According to PBEsol+SOC, Sc2GaN3 [No. 47] (remark: doubtful: it includes the strain energy of another functional's geometry) has an E_form of -1.37 eV per atom.

At the r2SCANh level, Al2NP [No. 156] (biaxially strained by -0.5% in the (0001) plane) shows a computed electronic band gap of 0.68 eV.